Computed values

monoclinic cobalt monogermanide (C2/m, #12); PET-OMat-S (machine-learned potential); atomic volume 13.4 Å3/atom
scandium(III) selenide (Fddd, #70), +1.5% uniaxial strain along [001]; r2SCAN; atomic volume 24.5 Å3/atom
Sn₅C₄O (Immm, #71); PBEsol (remark: without LO-TO splitting); ω_max(Γ) 496 cm^-1
α-CF4 (C2/c), at 2 GPa; HSE06+BSE; electron–hole binding energy of the lowest direct excitonic state 3.378 eV; lowest bright exciton energy 9.934 eV; refractive index at λ = 589 nm from the Bethe–Salpeter equation 1.380
IrCo₃Ni₃ (R3m, #160); SevenNet-0 (machine-learned potential); bulk elastic modulus 248 GPa
Ta₄OsFe₃ (P4/mmm, #123); r2SCAN+rVV10; calculated Eg 0.00 eV
monoclinic magnesium tungstate, +1% biaxial strain in the (001) plane; r2SCAN+rVV10 (remark: doubtful); directional harmonic mean hole mass ⟨1/mh*⟩⁻¹ 2.509 m_0
Sr₃HfZrO₇ (I4mm, #107); r2SCAN; atomic volume 14.8 Å3/atom
ordered Zr₀.₅Ti₁.₅B (P1, #1), P1 order with 41% unlike pairs; PBEsol; ΔHf -0.51 eV/atom
ordered In₀.₆Ga₀.₄Bi (P4/mmm, #123); r2SCAN (remark: doubtful); near-Fermi-level density of states (DOS, window half-width ≈ 0.2 eV) 0.481 states/eV per atom
WV₃C₂N₂ (P-6m2, #187); HSE06; calculated Eg 0.00 eV
NbWPtCu (Pmm2, #25), at 4 GPa; optB88-vdW; calculated Eg 0.00 eV
In₂BAs₃ (I4/mmm, #139); r2SCAN; calculated Eg 0.00 eV
Si₂H₂Cl₄ (P2₁/c, #14); SevenNet-0+D3(BJ) (machine-learned potential); atomic volume 22.7 Å3/atom
Cd₃WN₄ (I-42m, #121); r2SCAN; calculated smallest valence-to-conduction band gap at the same k-point 2.050 eV
Cd3In (Pm-3m), +1.6% biaxial strain in the (001) plane; r2SCAN (remark: doubtful); ΔE vs. the undeformed cell 1.742 meV per atom